First-principles data

NaKPdH2 [I4mm] | r2SCAN meta-GGA (remark: doubtful) | lattice parameter c 12.57 Å
orthorhombic Ta3ZrB4 [Pmm2, no. 25] | r2SCAN meta-GGA | bulk resistivity at room temperature 16 μΩ·cm